First-principles data

ordered CsI0.5Br0.5 in Fm-3m, biaxial ε∥ = +1.6%, (001) plane; SevenNet-0 (machine-learned potential); softest optical mode frequency at q = 0 (negative if unstable): 27.70 cm-1
In2AlP2Sb in I-4m2, -0.75% biaxial strain in the (001) plane; r2SCAN; softest optical mode frequency at q = 0 (negative if unstable): 46.90 cm-1
W2ZrSi2 in I4/mmm; SevenNet-l3i5 (machine-learned potential); softest optical mode frequency at q = 0 (negative if unstable): 62.86 cm-1
orthorhombic BaTiO3, +1.5% [001] uniaxial strain; PBEsol; softest optical mode frequency at q = 0 (negative if unstable): 94.36 cm-1; ε∞ (isotropic average): 5.848; static refractive index n(0) averaged over directions: 2.418; vs lab value: unstrained BaTiO3 (P4mm): electronic permittivity 5.8 (square of refractive index); unstrained BaTiO3 (orthorhombic, Amm2): refractive index 2.395 (at 589 nm, least principal value)
RuOS in Pmn2_1; PBEsol; softest optical mode frequency at q = 0 (negative if unstable): 188.9 cm-1; ε∞ (isotropic average): 13.21; static refractive index n(0) averaged over directions: 3.634
Y2Sc5N7 in Immm; MACE-MPA-0 (machine-learned potential); softest optical mode frequency at q = 0 (negative if unstable): 113.4 cm-1
Li2CuSb in F-43m, +1% biaxial strain in the (001) plane; PBEsol; softest optical mode frequency at q = 0 (negative if unstable): 127.1 cm-1
ordered Ta1.5Nb1.5Ge in R32; PET-OMAD-S (machine-learned potential); softest optical mode frequency at q = 0 (negative if unstable): 83.79 cm-1